Simulation summary

Within PBE+D3(BJ), Al3 B4 Ga1 N8 (Pmm2, #25) (remark: doubtful) is found to have a hole mass (harmonic mean over directions) of 0.834 m_e.
Within PET-OMAD-S (machine-learned potential), Al3 In2 N8 Y3 (Cm, #8) is found to have a shear modulus (Hill average) of 91.45 GPa, a Young's modulus (Hill average) of 230.8 GPa, a Poisson's ratio (Hill average) of 0.262, a longitudinal speed of sound in a polycrystal of 6.808 km/s, a transverse speed of sound in a polycrystal of 3.866 km/s and an elastic Debye temperature of 563.8 K.